{"compound": "OH-terminated amorphous SiO2 (4.1 OH nm⁻²)", "system": "tetrakis(dimethylamido)hafnium adsorbed on a full inhibitor layer of pivalic acid (bound by tBuCOOH + OH* → C5H9O2* + H2O; 2.8 per nm²), 1.45 nm² cell", "method": "r2SCAN+rVV10", "remark": "not checked against measurements; one patch of a glass that a learned potential made; the slab has a lower form", "E_ads of the molecule (negative = bound) [eV]": -0.73}
{"compound": "HfO2/SiO2 on Si(001) (model 2)", "system": "Si atom (bonded to 4 Si at 2.35 to 2.36 Å; 7.2 Å into the Si from the Si/SiO2 interface at the channel's lower face) in a stack", "method": "HSE06 ΔSCF", "remark": "atoms' shifts narrowly missed their lab check; one small model of the interface; the frozen core made Si's shifts 12% too large in test molecules", "Si 2p CLS vs. mean BE inside the Si [eV]": -0.01}
{"compound": "baddeleyite-type HfO2", "system": "Cd_Hf center, net spin 0 μB at charge 0 and 1 μB at charge -1", "method": "DD-r2SCAN", "remark": "a lower electronic state was found; one charge is never the lowest (negative U); one vibration describes it poorly; the host also self-traps holes; from an extrapolated curve; such barriers missed their lab check, and real ones can be far lower", "hole capture barrier from Marcus theory (initial charge state -1) [eV]": 0.22}
{"compound": "amorphous 2:1:2 indium-gallium-zinc oxide", "system": "In atom (bonded to 6 O at 2.12 to 2.26 Å), defect-free, quenched sample 3", "method": "DFT-r2SCAN", "remark": "such values missed their lab check, which had only other elements; a learned potential made the glass", "C_Q(¹¹⁵In) [MHz]": -85, "quadrupolar asymmetry": 0.71}
{"compound": "initially bare bixbyite Y2O3(111), after replacing 4.6 O per nm² by 2 Cl each", "system": "1.94 nm² cell", "method": "r2SCAN+rVV10", "remark": "a rebuilt layer, which a real surface needn't reach", "vacuum-referenced VBM of the slab's upper half [eV]": -7.57, "lowest empty level of the top half of the slab, measured from vacuum [eV]": -3.14}
{"compound": "a-GaZnO (Ga:Zn = 1:1)", "system": "Ga atom (bonded to 4 O at 1.79 to 1.92 Å), defect-free, quenched sample 1", "method": "LAK on r2SCAN geometries", "remark": "such values missed their lab check; a learned potential made the glass", "gallium-71 quadrupolar coupling C_Q [MHz]": 23.8}
{"compound": "anatase TiO2 with 4 Ga for Ti and 2 O vacancies in 8 formula units", "system": "lowest arrangement found, stress-free, space group P1, the ideal anatase cell's axes a ≤ b, single domain at 0 K and fixed strain", "method": "DFT (LDA)", "remark": "the same calculation in r2SCAN+rVV10 missed its lab check; the anatase cell is probably only metastable; the anatase cell is partly reconstructed", "b-axis relative permittivity between −1 and +1 MV/cm": 21.8, "ΔPb at 1 MV/cm (stiffer polarity) [μC cm⁻²]": 1.84, "b-axis energy storage density (ESD) at 1 MV/cm in the stiffer sense [J/cm³]": 0.92, "P_ind along b at 1 MV/cm (softer field polarity) [μC cm⁻²]": 1.85, "charged energy density for a b-axis field of 1 MV/cm with the dielectrically softer polarity [J/cm³]": 0.93}
{"compound": "MoH2* → MoH* + H* on Mo(111)", "method": "rev-vdW-DF2", "remark": "this method missed its lab check", "activation barrier relative to the adsorbed reactant [eV]": 0.32}